Computed values

IrYF₇ [P2₁/c] by DFT (r2SCAN) => bulk elastic modulus 55 GPa
Cu₂Mg₃ [P4/mbm] by DFT (r2SCAN) => bulk elastic modulus 64 GPa
Ca3Mg7Pt4 [C2/m] by DFT (r2SCAN) (remark: metallic, and in good metals electrons carry most of the heat) => K/μ 2.39, P-wave velocity V_P 4.08 km/s, v_t 2.12 km/s, Debye velocity 2.37 km/s, Debye temp. 254 K, lower limit of lattice thermal conductivity 0.60 W/mK
TiSbTe [Immm] by DFT (r2SCAN) => volume per atom 23.3 Å3/atom
Au₂MgCa₃ [Immm] by DFT (r2SCAN) => bulk elastic modulus 43 GPa
InSc₂YC [P4/mmm] by DFT (r2SCAN) => σ_abs/V for a small spherical nanoparticle in water at λ = 400–700 nm 12 μm²/μm³, σ_abs/V for a small spherical nanoparticle in water at λ = 700–1350 nm 4.2 μm²/μm³
C3H14FInN2O6P2 [P-1] by r2SCAN+rVV10 => elastic constant C45 -2.3 GPa, elastic constant C46 -0.7 GPa, elastic constant C56 -0.6 GPa
Pt₆PdB₃ [P1] by DFT (r2SCAN) => ħω_p 3.32 eV, √⟨v_F²⟩ 3.95 ×10⁵ m/s, ρ_0λ product 19.4 ×10⁻¹⁶ Ω m², min. plasma freq. 2.95 eV, ω_p,max 3.67 eV, ρλ product along the best axis 16.9 ×10⁻¹⁶ Ω m²
PtRh₃Nb₂ [Cmmm] by DFT (r2SCAN) => mean atoms-in-molecules (AIM) basin volume for Nb 12.6 Å^3, mean atoms-in-molecules (AIM) basin volume for Rh 16.1 Å^3, mean atoms-in-molecules (AIM) basin volume for Pt 17.4 Å^3
AuTi₄Si₄ [C2/m] by DFT (r2SCAN) => mean atoms-in-molecules (AIM) basin volume for Ti 10.8 Å^3, mean atoms-in-molecules (AIM) basin volume for Au 21.9 Å^3, mean atoms-in-molecules (AIM) basin volume for Si 17.9 Å^3
In₂IrY [Cmcm] by DFT (r2SCAN) => lightness in the CIE L*a*b* color space 76, color coordinate a* 1, CIELAB b* 0.00, CIE 1976 a,b chroma 1
ZnMgKCl₅ [C2/c] by r2SCAN+rVV10 shifted to the HSE06 gap => direct absorption edge (α = 1 μm⁻¹) 6.10 eV, calculated absorption onset relative to the band gap 0.05 eV, direct absorption edge (α = 10 μm⁻¹) 6.70 eV, α at 589 nm (direct transitions only) 0.00 per μm, ideal PCE at 0.5 μm absorber thickness (direct transitions only) 0.0 %
Cs₂H₂As₂O₇ [C2/c] by r2SCAN + spin-orbit coupling => spin-orbit-induced spin splitting in the valence band 0.00 meV, valence-band spin-splitting constant 0.00 eV Å, conduction-band spin splitting 0.00 meV, CB spin-splitting coefficient α 0.00 eV Å
U4Al7Si5 [I4/mmm] by DFT (r2SCAN) => σ_abs/V for a small spherical nanoparticle in water at λ = 400–700 nm 13 μm²/μm³, σ_abs/V for a small spherical nanoparticle in water at λ = 700–1350 nm 4.3 μm²/μm³
GaTa₄C₂S [P6̄m2] by DFT (r2SCAN) => first-neighbor distance r(Ta–C) 2.18 Å, first-neighbor distance r(Ta–S) 2.59 Å, first-neighbor distance r(Ta–Ga) 2.81 Å
Ca₃SiP₄ [Pnma] by DFT (r2SCAN) => K/μ 1.72, P-wave velocity V_P 6.10 km/s, v_t 3.49 km/s, Debye velocity 3.88 km/s, Debye temp. 413 K, lower limit of lattice thermal conductivity 0.93 W/mK